| Crystal | Space group | Functional | Remark | Result |
|---|---|---|---|---|
| CrGaRuV | #216 | SCAN+rVV10 | doubtful | net spin moment 0.49 μ_B/atom |
| Ge3Si3Ta2W | #5 | r²SCAN+D3(BJ) | - | electronic density of states near the Fermi level (within about 0.2 eV) 0.245 states/eV per atom |
| Au9Mg2Mn | #123 | rMS-RPBEl | doubtful | electronic density of states near the Fermi level (within about 0.4 eV) 0.316 states/eV per atom |
| ordered Tl2In1.5Ga0.5C3 | #6 | r²SCAN | - | mean atomic volume 17.8 Å^3/atom |